Calculated properties

formula  symmetry  method  Debye temperature (elastic) [K]
Tl2PdF3Cl  Amm2  WC  145.4